First-principles data

With PET-MAD-S 1.6+D3(BJ) (machine-learned potential), we obtain for Bi2As3P3S12 in Pm an ω_max(Γ) of the simulation cell of 466.5 1/cm.